Crystal, Space group, Theory, Highest polar longitudinal frequency [cm-1]
Si₂Te₃S, No. 8, r²SCAN and r²SCAN+rVV10, 522
LaFeTeO₆, No. 163, r²SCAN+U and HSE06, 723
Bi₂MgHfO₆, No. 146, r2SCAN, 697
HfNF, P21/c, r2SCAN, 854